First-principles data

Crystal; Space group; System; Method; Strain normal to the (0001) plane [%]
trigonal LuY₂LaO₆; P3m1; -1% biaxial strain in the (0001) plane; r2SCAN; 1.172